compound; symmetry; experiment; theory; result
6R-PbI2; No. 166; PbI2 (2H, P-3m1): band gap 2.53 eV; r2SCAN+rVV10; computed Eg (direct) 2.60 eV
LiBaSeF; No. 129; -; r2SCANh; "computed Eg (direct) 4.26 eV; D_calc 4.68 g/cm^3; energy relative to competing phases 46 meV per atom"
Fe(OH)3; No. 148; Fe(OH)3 (phase not stated): density 3.12 g/cm³; HSE06; "computed Eg (direct) 4.11 eV; D_calc 3.27 g/cm^3"
CsCaBi; No. 129; -; HSE06; computed Eg (direct) 1.81 eV